Calculated properties

Compound & Space group & System & Method & Result \\
\hline
Cs2Mg2PAs & P4mm & - & PBEsol on HSE06 bands + spin-orbit coupling & electron mobility at 300 K (mean over directions) 74.57 cm²/(V s); electron mobility at 300 K (in the basal plane) 93.48 cm²/(V s); electron mobility at 300 K (along c) 36.74 cm²/(V s) \\
GaAlB₂N₄ & Cm & -0.8% biaxial strain in the (100) plane & PBEsol on HSE06 bands + spin-orbit coupling & electron mobility at 300 K (mean over directions) 65.42 cm²/(V s); electron mobility at 300 K (in the strained plane, on average) 81.34 cm²/(V s); electron mobility at 300 K (normal to the strained plane) 33.59 cm²/(V s); hole mobility at 300 K (mean over directions) 74.98 cm²/(V s); hole mobility at 300 K (in the strained plane, on average) 97.11 cm²/(V s); hole mobility at 300 K (normal to the strained plane) 30.74 cm²/(V s) \\
Al4CN2O & I-42m & - & PBEsol on HSE06 bands + spin-orbit coupling & electron mobility at 300 K (mean over directions) 466.6 cm²/(V s); electron mobility at 300 K (in the basal plane) 441.7 cm²/(V s); electron mobility at 300 K (along c) 516.3 cm²/(V s); hole mobility at 300 K (mean over directions) 78.69 cm²/(V s); hole mobility at 300 K (in the basal plane) 58.03 cm²/(V s); hole mobility at 300 K (along c) 120.0 cm²/(V s) \\
AgAlSe2 & P3m1 & - & PBEsol on HSE06 bands + spin-orbit coupling & electron mobility at 300 K (mean over directions) 277.0 cm²/(V s); electron mobility at 300 K (in the basal plane) 247.2 cm²/(V s); electron mobility at 300 K (along c) 336.6 cm²/(V s); electron mobility at 300 K (in the strained plane, on average) 247.2 cm²/(V s); electron mobility at 300 K (normal to the strained plane) 336.6 cm²/(V s); hole mobility at 300 K (mean over directions) 16.45 cm²/(V s) \\
YSH & P6̄m2 & - & PBEsol on HSE06 bands + spin-orbit coupling & electron mobility at 300 K (mean over directions) 265.0 cm²/(V s); electron mobility at 300 K (in the basal plane) 312.4 cm²/(V s); electron mobility at 300 K (along c) 170.1 cm²/(V s); electron mobility at 300 K (in the strained plane, on average) 241.3 cm²/(V s); electron mobility at 300 K (normal to the strained plane) 312.4 cm²/(V s); hole mobility at 300 K (mean over directions) 314.4 cm²/(V s) \\
Mg₃ZnO₄ & P3m1 & +1% uniaxial strain along [0001] & PBEsol on HSE06 bands + spin-orbit coupling & electron mobility at 300 K (mean over directions) 192.6 cm²/(V s); electron mobility at 300 K (along the stress) 158.5 cm²/(V s); electron mobility at 300 K (across the stress, on average) 209.6 cm²/(V s) \\
KAu & Fm-3m & - & PBEsol on HSE06 bands + spin-orbit coupling & electron mobility at 300 K (mean over directions) 64.40 cm²/(V s) \\
tetragonal SiS2 & I-42d & - & PBEsol on HSE06 bands + spin-orbit coupling & electron mobility at 300 K (mean over directions) 131.3 cm²/(V s); electron mobility at 300 K (in the basal plane) 119.5 cm²/(V s); electron mobility at 300 K (along c) 154.8 cm²/(V s); hole mobility at 300 K (mean over directions) 23.08 cm²/(V s); hole mobility at 300 K (in the basal plane) 23.26 cm²/(V s); hole mobility at 300 K (along c) 22.71 cm²/(V s) \\